orthorhombic IrBi3O7 [Cmcm], N_{O} (site 2 of 4), 1 in 28; r²SCAN; substitution energy 2.07 eV
triclinic ordered In0.5Al0.5P0.25Sb0.75 [P1], Te_{Sb} (site 1 of 3), 1 in 12; LDA; substitution energy 0.24 eV
monoclinic arsenic(III) selenide (As2Se3) [C2/m], Au_{As} (6-fold site), 1 in 12; GGA-PBEsol (remark: doubtful: it includes the strain energy of another functional's geometry); substitution energy 1.13 eV
orthorhombic Pt8In2P [Cmmm], Cd_{In}, 1 in 6; HSE06 (remark: doubtful: it includes the strain energy of another functional's geometry); substitution energy 0.99 eV
tetragonal CuHg2BS4 [I-4], Ag_{Hg} (site 1 of 2), 1 in 8; r2SCAN+D3(BJ)-ATM; substitution energy 0.31 eV
zinc-blende magnesium telluride, Na_{Mg}, 1 in 16; GGA-PBEsol; substitution energy 1.56 eV
monoclinic ordered HfS0.5Se1.25Te0.25 [Pm], Bi_{Se} (site 4 of 5), 1 in 20; rev-vdW-DF2 (remark: doubtful: it includes the strain energy of another functional's geometry); substitution energy 2.74 eV
monoclinic Cu4Zn8Sn [C2/m], Cd_{Zn} (14-fold site), 1 in 16; r²SCAN; substitution energy 0.26 eV
In3Al3P5As [P1], Cd substituting for In (site 2 of 3), 1 in 6; r²SCAN; substitution energy 1.26 eV
tetragonal HgBa2CuO4 [P4/mmm], Au_{Cu}, 1 in 4; r²SCAN (remark: doubtful: two programs disagree under PBEsol); substitution energy 1.75 eV
orthorhombic Ga5AlSb6 [Pmm2], In_{Al}, 1 in 4; r²SCAN; substitution energy 0.15 eV
cubic nickel disilicide (NiSi2) [Fm-3m], Cu_{Si}, 1 in 32; r²SCAN; substitution energy -0.60 eV
φ-AgIn2 [I4/mcm], Al substituting for Ag, 1 in 8; HSE06; substitution energy 0.26 eV
orthorhombic Ca2RhNi3Sb4 [C222], Fe_{Ni} (4-fold site), 1 in 9; GGA-PBEsol; substitution energy 0.54 eV
rhombohedral copper indium disulfide (CuInS2) [R3m], Cl_{S} (next to 1 Cu and 3 In), 1 in 14; HSE06 (remark: doubtful: it includes the strain energy of another functional's geometry); substitution energy 1.12 eV
hexagonal InSn [P-6m2], Cd_{In}, 1 in 18; r²SCAN; substitution energy 0.14 eV
Ga2Ti2O7 [P21/c], Al substituting for Ga, 1 in 8; SOGGA (remark: doubtful: it includes the strain energy of another functional's geometry); substitution energy -2.64 eV
tetragonal AuAg2In [P4/mmm], Hg_{In}, 1 in 8; r2SCAN+SOC (remark: doubtful: it includes the strain energy of another functional's geometry); substitution energy 0.27 eV
monoclinic AgH3NBr [P21/m], C_{N}, 1 in 12; r²SCAN; substitution energy 2.57 eV
monoclinic Ti3Zn2Ga [C2/m], Cd_{Ga}, 1 in 6; LDA (remark: doubtful: it includes the strain energy of another functional's geometry); substitution energy 1.32 eV
TiMo2 [I4/mmm], Zr substituting for Ti, 1 in 9; MACE-MPA-0 (machine-learned potential); substitution energy 0.41 eV
tetragonal ordered ZnS0.5Se0.25Te0.25 [P-4m2], As_{S}, 1 in 8; HSE06 (remark: doubtful: it includes the strain energy of another functional's geometry); substitution energy 2.37 eV
Zr2Ti3Si4 [P21/c], Ga substituting for Si (next to 1 Si, 5 Ti and 3 Zr), 1 in 16; r²SCAN; substitution energy 0.88 eV
2H-molybdenum(IV) telluride, P_{Mo}, 1 in 8; rev-vdW-DF2; substitution energy 2.64 eV